Calculated properties

In(101) deposited on MoSi₂(110) / r²SCAN+rVV10 / interfacial cleavage energy 1.69 J/m² / interfacial work of adhesion (bounded above by 2γ of the metal) 1.03 J/m² / Young–Dupré contact angle 0 deg / equilibrium interface separation d_eq 2.45 Å
HfSiO₄ with an Au₃Mo overlayer / r²SCAN with HSE06 band edges (remark: a learned potential made the glass; doubtful) / p-type barrier height 3.93 eV
orthorhombic BaPdS₂(110) with a rhombohedral Bi₄Se₃(0001) overlayer / r²SCAN+rVV10 / smallest cross-interface atomic separation 3.28 Å / interfacial dipole 0.96 eV
Cmcm InBr(110) on I41/a SrAu2O4(112) / r²SCAN+rVV10 / work of separation (WoS) 1.77 J/m² / smallest cross-interface atomic separation 2.02 Å / interfacial dipole -1.64 eV
single-layer HfSe₂/IrO₂(110) / r²SCAN+rVV10 / unrelaxed W_sep 0.407 J/m² / interfacial separation d_int 2.248 Å / WF of the contact 6.018 eV / vacuum level shift on adding the 2D layer -0.412 eV
Pm-3m NbO(110) on I-42d ZnSnAs2(110) / r²SCAN+rVV10 / smallest cross-interface atomic separation 2.57 Å / interfacial dipole -2.12 eV
rhombohedral Ge₄As₂Te₇(0001) with a monoclinic SrNb₂O₆(101) overlayer / r²SCAN+rVV10 / work of separation (WoS) 0.29 J/m² / smallest cross-interface atomic separation 2.80 Å / interfacial dipole 0.15 eV
Ge/In0.25Al0.75P on Ge(110) / HSE06+SOC / VBO (first layer − the second layer) 1.485 eV / calculated bandgap of the first layer 0.716 eV / calculated bandgap of the second layer 2.155 eV